DFT results

Calculations on interstitial O near the interfaces of the Hf0.5Zr0.5O2/SiO2 stack on Si(001) (0.1 Å into the amorphous Hf0.5Zr0.5O2 from interface 2, the first interface of SiO2 with Hf0.5Zr0.5O2, bonded to 1 Si + 2 Zr at charge 0, bonded to 1 Si + 2 Zr at charge -2) with r2SCAN (remark: one site in one model; shallow levels aren't counted; the defect moves or rebonds away from this site; its depth differs with its charge) yield a stable charge across the gap of Si of -2 e. Calculations on the Si_2O≡Si• dangling bond with added SH, near the HfSiO4/Si(001) interface (bottom interface Si(001)/HfSiO4, no. 2, 0.6 Å on the Si side) with HSE06 (remark: one site in one model; shallow levels aren't counted; a lower structure may be missing) yield a stable charge across the gap of Si of 0.00 e. With HSE06, we obtain for an O vacancy with added H and OH near the interface of SiO2 on Si(001) (model 3) (5.6 Å deep in a-SiO2, measured from interface 1) (remark: one site in one model; shallow levels aren't counted; a lower structure may be missing) a stable charge across the gap of Si of 0.00 e. With HISS, we obtain for an Se-substituted N dangling bond (two Si neighbours) near the Si4O5N2/Si(001) interface (3.7 Å deep in a-Si4O5N2, measured from interface 2) (remark: one site in one model; shallow levels aren't counted) a stable charge across the gap of Si of 0.00 e.